| compound | symmetry | method | result |
|---|---|---|---|
| pyrite-type Ir<sub>3</sub>Te<sub>8</sub> | R-3, rhombohedral | r²SCAN | volume 24.9 A^3/atom |
| Mo<sub>2</sub>Hf<sub>3</sub>C<sub>4</sub> | C2/m, monoclinic | r²SCAN | density 11.22 g cm⁻³; cohesive energy 7.47 eV/atom; electronic density of states at the Fermi level N(E<sub>F</sub>) 0.402 per eV per atom |
| Ga<sub>2</sub>Pd<sub>3</sub>La | P6/mmm, hexagonal | r²SCAN | formation energy from the elements -0.84 eV/atom |
| NV⁻ in diamond with side Si+Si+Si at (+1, +1, 0)% strain, 0.5% ¹³C and 10% ²⁹Si | - | PBE (216 sites) and PyCCE | ¹³C Fermi contact term at C1 135 MHz; mean number of nuclear memory spins per centre 0.428; Ramsey decay time 3.78 µs; T<sub>2</sub> (Hahn echo) 1.96 ms |